Simulation summary

With r²SCAN, we obtain for 119Sn Mössbauer spectroscopy of CaAg₂Sn₂ (I4/mmm) an isomer shift at Sn nuclei (CaSnO₃ or SnO₂ standard) of 1.88 mm/s, a quadrupole splitting (QS) at the Sn site of -0.34 mm/s, a principal EFG component Vzz at the Sn site of 4.10 ×10²¹ V/m² and an EFG asymmetry parameter η at the Sn site of 0.00.

With r2SCAN+rVV10, we obtain for 119Sn Mössbauer spectroscopy of (O₂)SnF₅ (C2) an isomer shift at Sn nuclei (CaSnO₃ or SnO₂ standard) of -0.20 mm/s, a quadrupole splitting (QS) at the Sn site of -1.67 mm/s, a principal EFG component Vzz at the Sn site of 18.9 ×10²¹ V/m² and an EFG asymmetry parameter η at the Sn site of 0.65.